Computed values

Ru1 W1 in Imma / PBEsol / V/N 15 Å^3/atom
S1 Se1 Sn1 Zn1, isolated sheet, same cell size and shape as SnCdSSe / PBEsol / mean nearest-neighbour distance 2.420 Å / geometric thickness (center to center of the outermost atoms) 2.607 Å / avg. NN distance at the Zn site (3 neighbors) 2.352 Å